Calculated properties

Compound	Symmetry	Case	Method	Remark	Result
Ru	P63/mmc	titanium at a substitutional site (Ti_Ru)	PBEsol on r2SCAN geometries	not checked against measurements	heat of solution of Ti from bulk titanium -1.06 eV
MoP	P-6m2	Co on P's site	r2SCAN	not checked against measurements	dissolution energy of Co with elemental bulk Co and P as reference states 3.24 eV